At the hybrid DFT (HSE06) level, an oxygen divacancy (V(O)–V(O)) in HfO4Si (space group I4_1/amd) (charge -3, spin 1/2, about C1 symmetry, nucleus: Si with 4 O at 1.59 to 1.64 Å, 3.21 Å from the atom with the most spin) shows a net spin on the atom (in its Voronoi cell) of 0.006 electrons, a net s spin on the atom (in its PAW sphere) of 0.002 electrons, a net p spin on the atom (in its PAW sphere) of 0.003 electrons and a net d spin on the atom (in its PAW sphere) of 0.001 electrons.

According to r2SCAN-D4//ωB97X-D3(BJ), AlI(g) + e⁻ → Al⁻(g) + I(g) (remark: not checked against measurements) has a thermochemical threshold energy at 0 K of 3.07 eV.